Calculated properties

r²SCAN with a full core hole run on amorphous oxide of In and Ga in the atomic ratio 3:1, O atom (neighbours In at 2.06 Å (which has 4 O), In at 2.09 Å (6 O), Ga at 2.18 Å (5 O), In at 2.22 Å (5 O)), pristine structure from quench run 2, 1 eV line broadening, absolute energy scale set by the measured peak of ZnO (remark: such values missed their lab check; a learned potential made the glass) finished: O K-edge absorption onset at a cross section of 0.25 Mb = 531.64 eV, centroid energy of the O K-edge absorption spectrum between 528 and 548 eV = 538.30 eV, O K-edge NEXAFS peak position (1st of 3) = 533.4 eV, O K-edge absorption peak energy (2nd of 3 peaks) = 537.3 eV, energy of the 3rd of 3 peaks in the O K-edge XAS spectrum = 540.3 eV
r²SCAN with half a core hole run on amorphous InGaZnO4, O atom (neighbours Ga at 1.85 Å (which has 4 O), Zn at 2.10 Å (4 O), Zn at 2.14 Å (5 O), In at 2.22 Å (4 O); 2.32 Å from the defect) at an O vacancy (charge 0; the missing O was bonded to 2 In, 1 Ga and 1 Zn; nearest metals In at 2.0 Å, In at 2.1 Å, Ga at 2.4 Å, Zn at 2.4 Å and In at 3.2 Å), smeared by 1 eV, energy axis anchored to the peak position measured for ZnO (remark: such values missed their lab check; a learned potential made the glass) finished: O K-edge absorption onset at a cross section of 0.25 Mb = 531.72 eV, centroid energy of the O K-edge absorption spectrum between 528 and 548 eV = 538.47 eV, O K-edge NEXAFS peak position (1st of 3) = 535.0 eV, O K-edge absorption peak energy (2nd of 3 peaks) = 538.4 eV, energy of the 3rd of 3 peaks in the O K-edge XAS spectrum = 542.6 eV